DFT results

## AcPd₂F₈ [Immm, #71]
DFT-r2SCAN results
real part of the dielectric function at 633 nm: 3.0
imaginary dielectric function ε2(633 nm): 0.30

## RaSrCuO₃ [C2/m, #12]
r2SCAN+U results
highest spin moment in any atom-centred sphere: 0.51 Bohr magnetons